Within rSCAN, antiperovskite Mg$_3$NAs is found to have a theoretical smallest direct gap of 2.045 eV. Ca2TlIO6 (R3) was studied in LAK, where its theoretical smallest direct gap equals 3.250 eV. Within LDA, NaK$_2$Cl$_3$ (I4/mmm, no. 139) is found to have a theoretical smallest direct gap of 4.862 eV. Within PBEsol+D3(BJ), double perovskite MgLa$_2$GeO$_6$ (+1% uniaxial strain along [11-20]) (remark: doubtful: the cells may differ in a second way, such as a distortion that only some of them made, so their differences needn't come from the stated change) is found to have a theoretical smallest direct gap of 4.067 eV. Within WC, LiBaN (Pnma, no. 62) is found to have a theoretical smallest direct gap of 0.461 eV. In2TiF6 (C2/m) (+4.5% shear strain between [001] and [010]) was studied in TPSSh, where its theoretical smallest direct gap equals 2.193 eV. Within DD-RSH-CAM+SOC, CaLaAsS (R3m) is found to have a theoretical smallest direct gap of 1.728 eV. beta-KrF$_2$ (at 2 GPa) was studied in HSE06, where its theoretical smallest direct gap equals 4.914 eV. CaBi$_2$HfO$_6$ (R3, no. 146) (-3.6% biaxial strain in the (0001) plane) was studied in BEEF-vdW, where its theoretical smallest direct gap equals 3.272 eV. Within HSE12s+SOC, Ge$_5$SSe$_2$Te$_2$ (R3m, no. 160) is found to have a theoretical smallest direct gap of 0.537 eV. Within HISS, chalcopyrite ZnGeAs2 (I-42d) is found to have a theoretical smallest direct gap of 1.406 eV. Experimentally, it has a band gap of 1.15 eV (chalcopyrite, at Γ). Within HSE06, Y2ZnGeN4 (I-4) is found to have a theoretical smallest direct gap of 3.395 eV. LaAgCdSb$_2$ (P3m1, no. 156) was studied in HSE06, where its theoretical smallest direct gap equals 1.006 eV. Pb$_2$MgSnSe$_4$ (P2/m, no. 10) was studied in HSE06, where its theoretical smallest direct gap equals 0.218 eV. In$_2$AlAs$_2$Bi (Cm, no. 8) was studied in PBEsol0 (remark: doubtful: the run may have ended in a false, metastable or unconverged electronic or spin state), where its theoretical smallest direct gap equals 0.221 eV. Ca$_4$PCl$_5$ (C2/m, no. 12) (on the lattice of Ca4PBr5) was studied in DD-RSH-CAM, where its theoretical smallest direct gap equals 4.407 eV. Within HSE06, CdSnP$_2$ (I-42d, no. 122) (on the lattice of CdGeP2) is found to have a theoretical smallest direct gap of 1.660 eV. Experimentally, unstrained CdSnP2 (I-42d) has a band gap of 1.14 eV. Au$_2$CdSiSe$_3$Te (Cm, no. 8) was studied in r²SCAN, where its theoretical smallest direct gap equals 0.538 eV. Within r²SCAN, Mg$_4$Te$_3$O (P-43m, no. 215) is found to have a theoretical smallest direct gap of 0.887 eV. Within QSGW, Be4SeO7 (F-43m) is found to have a theoretical smallest direct gap of 3.850 eV. Within HSE06, Al$_4$AsSb$_3$ (P-4m2, no. 115) (-2% uniaxial strain along [100]) is found to have a theoretical smallest direct gap of 1.438 eV. KLaSrF$_6$ (P3, no. 143) was studied in GGA-PBEsol, where its theoretical smallest direct gap equals 6.662 eV. Within HSE06+D3(BJ), ScOBr (Imma, no. 74) is found to have a theoretical smallest direct gap of 5.116 eV. SnSi$_3$ (P-4m2, no. 115) (-1.5% uniaxial strain along [100]) was studied in HSE06, where its theoretical smallest direct gap equals 0.898 eV.